{"compound": "RuCl(CO)2 on the Al-terminated (100) surface of RuAl", "method": "rev-vdW-DF2", "shortest bond from adsorbate Ru to surface Al [Å]": 2.43, "shortest bond from adsorbate Ru to surface Ru [Å]": 3.04, "shortest bond from adsorbate Cl to surface Al [Å]": 2.25, "Ru-C bond length within the adsorbate [Å]": 1.89, "C-O bond length within the adsorbate [Å]": 1.17, "Ru-Cl bond length within the adsorbate [Å]": 2.66}